α-Ga2O3, Sb substituting for Ga (SbGa), zero net charge by HSE06 → interatomic separation r(Sb-O) for the 3 O atoms closest to Sb 2.16 Å, Sb–O bond-stretching force constant (3 nearest O neighbours) 4.1 eV/Å², distance from Sb to each of its 4th through 6th closest O neighbors 2.24 Å, Sb–O stretching force constant for the 4th to 6th nearest O atoms 1.8 eV/Å²